DFT results

Q: What does r²SCAN+U give for the monoclinic bismuth iron molybdate(111) surface?
A: The surface energy σ is 0.56 J m⁻².

Q: What does r2SCAN meta-GGA give for the Hf4C3O(201) surface (space group Cmmm)?
A: The surface energy σ is 1.76 J m⁻².

Q: What does r2SCAN meta-GGA give for the Sr3Hg2(100) surface (space group P4/mbm)?
A: The surface energy σ is 0.50 J m⁻².

Task: estimate the r²SCAN+rVV10 result for the SrAg2Sn2(103) surface (space group I4/mmm).
Answer: surface energy σ 0.76 J m⁻²

Q: What does r2SCAN meta-GGA give for the (110) surface of AcAlO3 (space group Pm-3m)?
A: The surface energy σ is 1.67 J m⁻².

Task: estimate the r2SCAN meta-GGA result for the OsGa(221) surface (space group Pm-3m).
Answer: surface energy σ 1.94 J m⁻²

Q: What does r2SCAN meta-GGA give for the ZrRhCu(112) surface (space group P4/nmm)?
A: The surface energy σ is 1.84 J m⁻².

Q: What does r²SCAN+rVV10 give for the Mg3Te2Se(22-1) surface (space group Cc)?
A: The surface energy σ is 0.62 J m⁻².

Q: What does r²SCAN+rVV10 give for the (0001) surface of ilmenite-type LiAsO3 (space group R-3)?
A: The surface energy σ is 0.45 J m⁻².

Task: estimate the r2SCAN meta-GGA result for the (10-11) surface of NbMo6 (space group R-3m).
Answer: surface energy σ 3.23 J m⁻²

Q: What does r2SCAN meta-GGA give for the LuZrGe4(001) surface (space group Amm2)?
A: The surface energy σ is 1.55 J m⁻².

Task: estimate the r2SCAN meta-GGA result for the Zr3VFe8(11-23) surface (space group R3m).
Answer: surface energy σ 2.46 J m⁻²

Task: estimate the r2SCAN meta-GGA result for the (103) surface of Nb2Pd (space group I4/mmm).
Answer: surface energy σ 1.89 J m⁻²

Q: What does r2SCAN meta-GGA give for the NaCa3IrO6(01-12) surface (space group R-3c)?
A: The surface energy σ is 1.17 J m⁻².

Task: estimate the r2SCAN meta-GGA result for the (110) surface of chalcopyrite AgInS2 (space group I-42d).
Answer: surface energy σ 0.45 J m⁻²

Q: What does r2SCAN meta-GGA give for the (130) surface of Ti3AlO (space group Cmcm)?
A: The surface energy σ is 1.81 J m⁻².

Task: estimate the r2SCAN meta-GGA result for the SrPd8Cu4(110) surface (space group I4/mmm).
Answer: surface energy σ 1.50 J m⁻²

Task: estimate the r2SCAN meta-GGA result for the MgGe(BO3)2(10-17) surface (space group R-3).
Answer: surface energy σ 1.10 J m⁻²

Task: estimate the r2SCAN meta-GGA result for the Sc4Pd2In5(100) surface (space group P2/m).
Answer: surface energy σ 1.09 J m⁻²

Q: What does r2SCAN meta-GGA give for the Ca2YIr4Ge4(101) surface (space group I-42m)?
A: The surface energy σ is 1.38 J m⁻².

Q: What does r2SCAN meta-GGA give for the (101) surface of SrMgPt (space group Pnma)?
A: The surface energy σ is 0.69 J m⁻².

Q: What does r²SCAN+U give for the (12-32) surface of Y3MoO6 (space group R-3)?
A: The surface energy σ is 1.61 J m⁻².

Task: estimate the r2SCAN meta-GGA result for the (131) surface of Pr2GeAs (space group Cmcm).
Answer: surface energy σ 0.92 J m⁻²

Q: What does r²SCAN+rVV10 give for the (101) surface of Na3CuTe2 (space group Pnma)?
A: The surface energy σ is 0.38 J m⁻².

Q: What does r2SCAN meta-GGA give for the RbAgPS3(110) surface (space group C2/m)?
A: The surface energy σ is 0.14 J m⁻².

Q: What does r2SCAN meta-GGA give for the BeCdGe2Sb4(001) surface (space group I-4) (remark: may be polar)?
A: The surface energy σ is 0.67 J m⁻².

Task: estimate the r²SCAN+rVV10 result for the HgIn2GeAs4(001) surface (space group I-42m).
Answer: surface energy σ 0.74 J m⁻²

Q: What does r²SCAN+rVV10 give for the In2AsP(001) surface (space group P-4m2)?
A: The surface energy σ is 0.97 J m⁻².

Task: estimate the r²SCAN+rVV10 result for the AgCdSb(100) surface (space group F-43m).
Answer: surface energy σ 0.59 J m⁻²

Q: What does r2SCAN meta-GGA give for the (111) surface of Rb2KAlF6 (space group Fm-3m)?
A: The surface energy σ is 0.43 J m⁻².

Q: What does r2SCAN meta-GGA give for the 6H-perovskite LiBa3Os2O9(11-20) surface?
A: The surface energy σ is 0.72 J m⁻².

Q: What does r2SCAN meta-GGA give for the BeAl2S4(121) surface (space group I-4)?
A: The surface energy σ is 0.79 J m⁻².